Task: estimate the r²SCAN result for orthorhombic TiV3C (Pnma).
Answer: modulus of rigidity 110 GPa and Young's modulus 279 GPa

Q: What does r²SCAN give for triclinic Ti7Ta8RuC16 (P-1)?
A: The bulk modulus K is 299 GPa.

Q: What does r²SCAN give for the (01-12) facet of rhombohedral GeSb3Se6 (R3)?
A: The E_surf is 0.14 J/m².

Q: What does r²SCAN give for triclinic Mg8V5O16 (P1)?
A: The bulk modulus K is 168 GPa.

Task: estimate the r²SCAN result for the (111) facet of cubic Hf6Pd7Al16 (Fm-3m).
Answer: E_surf 1.69 J/m²

Task: estimate the r²SCAN result for tetragonal CaPd4Si2 (P4_2/mnm).
Answer: bulk modulus K 142 GPa

Task: estimate the r²SCAN result for cubic Pd4C (Pm-3m).
Answer: heat of formation 0.26 eV/atom

Q: What does r²SCAN give for tetragonal NiOs (P4/mmm)?
A: The bulk modulus K is 324 GPa.

Q: What does r2SCAN+rVV10 give for the (111) facet of orthorhombic Pd3Se (Cmcm)?
A: The E_surf is 1.13 J/m².

Task: estimate the r²SCAN result for the (101) facet of orthorhombic Mg2Cu (Fddd).
Answer: E_vac − E_F 3.89 eV

Task: estimate the r²SCAN result for the (001) facet of velikite (Cu2HgSnS4).
Answer: ionization energy 5.14 eV

Q: What does HSE give for trigonal LaFeTeO6 (P-31c)?
A: The computed minimum direct band gap is 3.85 eV.

Task: estimate the the study of doping limits (r2SCAN, against HSE06's band edges) result for tetragonal AgZn2AlSe4 (I-4).
Answer: p-type doping limit above the VBM 0.47 eV and n-type pinning energy below the CBM 0.649 eV

Q: What does r²SCAN give for a dilute solid solution of germanium in monoclinic TiNb2C3 (C2/m)?
A: The solution energy of Ge on the C site is 3.54 eV, the heat of solution of germanium on the carbon sublattice at the solubility limit is 3.54 eV and the volume change per Ge atom substituting for C is 12.5 Å3.

Q: What does r2SCANh give for LiBa16Cu15O24 (Cm) (no spin)?
A: The heat of formation is -1.88 eV/atom.

Q: What does GGA-PBEsol give for orthorhombic Co2CuSnGe (Pmma)?
A: The density ρ is 9.06 g/cm3, the E_compound − E_competing phases is 39 meV/atom and the electronic density of states at the Fermi level N(E_F) is 0.61 per eV per atom.

Task: estimate the r2SCAN+rVV10 result for cubic Mg3ZnSe4 (P-43m) (face: (1 0 0)).
Answer: E_surf of the energetically most favourable (100) termination 0.64 J/m²

Q: What does r²SCAN give for orthorhombic Hf4FeN2 (Cmcm) (remark: the magnetic order is undecided)?
A: The site magnetic moment (max.) is 1.31 Bohr magnetons, the magnetisation μ_0M is 0.00 T, the magnitude of the spin polarization at the Fermi level is 0.00 % and the FM stabilisation energy against the most favourable competing order is -3 meV per magnetic atom.

Task: estimate the r²SCAN result for orthorhombic Hf24VGe15 (Imm2).
Answer: net magnetic moment μ 0.04 μB per atom

Q: What does r²SCAN give for the (001) facet of triclinic Ca3Al2O6 (P1)?
A: The E_surf is 0.78 J/m².

Task: estimate the r²SCAN result for Sc3BC3 (C2/m).
Answer: density ρ 3.50 g/cm3, E_compound − E_competing phases -5 meV/atom, cohesive energy E_c 6.55 eV/atom and electronic density of states at the Fermi level N(E_F) 0.20 per eV per atom

Task: estimate the r²SCAN result for the (101) facet of monoclinic AgAu5 (Cm).
Answer: E_surf 0.90 J/m²

Q: What does r²SCAN give for trigonal Ba9Sn3O2 (P-3m1) (remark: the magnetic order is undecided)?
A: The site magnetic moment (max.) is 0.03 Bohr magnetons, the magnetisation μ_0M is 0.03 T and the magnitude of the spin polarization at the Fermi level is 2 %.

Task: estimate the r²SCAN result for the (10-11) facet of hexagonal Zr5Sn3N (P6_3/mcm).
Answer: E_surf 1.58 J/m²

Q: What does G₀W₀@r2SCAN (with r2SCAN's spin-orbit coupling added) give for BeGeAs2 (I-42d)?
A: The computed min. direct gap (G0W0, incl. SOC) is 1.82 eV and the computed minimum direct gap minus fundamental gap from G0W0 with spin-orbit coupling is 0.39 eV.

Task: estimate the r²SCAN result for the (100) surface of rock-salt ScS (Fm-3m).
Answer: r²SCAN adsorption energy E_ads of molecularly adsorbed H2 -0.12 eV

Q: What does r²SCAN give for the (010) facet of monoclinic Ag2CdSnSe2S2 (Pc) (remark: on (010), next to Cd and Se)?
A: The dissociative adsorption barrier of gas-phase H2 (r2SCAN) is 1.285 eV, the TS energy for H2 bond scission calculated with the r2SCAN meta-GGA is 1.28 eV and the DFT-r2SCAN energy of side-by-side H2 dissociation products is 0.99 eV.

Task: estimate the r2SCAN+rVV10 result for Vac_{O} (q = 0) in maricite-type AgMnVO4.
Answer: total magnetic moment change ΔM upon vacancy formation 0.00 Bohr magnetons

Q: What does r²SCAN give for interstitial Cl in SrAl2O4 (P21)?
A: The E_b of one added Cl atom is -1.35 eV, the lattice volume expansion due to a single chlorine interstitial is 9.5 Å3 and the ΔM_tot of the cell on adding one Cl atom is 1 Bohr magnetons.

Q: What does r²SCAN give for hexagonal ThRhSn (P-62m)?
A: The V/N is 22.6 Å³/atom.

Q: What does r2SCAN+rVV10 give for ScSbS3 (P21/m)?
A: The hydrogenic donor binding energy is 64.8 meV, the orbit radius of a donor electron in the hydrogenic model is 6.9 Å and the static relative permittivity ε_r screening a point charge is 16.6.

Task: estimate the HSE result for monoclinic Cu2ZnSiTe2Se2 (C2).
Answer: net magnetic moment μ 0.00 μB per atom